Calculated properties

PET-OMAD-S (machine-learned potential) run on α-quartz SiO2 finished: relative total energy (P212121 phase taken as zero) = 0.49 meV/atom
GGA-PBE run on F2 Sn1 (P4_2/mnm) (remark: doubtful: it includes the strain energy of another functional's geometry) finished: relative total energy (P212121 phase taken as zero) = 83.63 meV/atom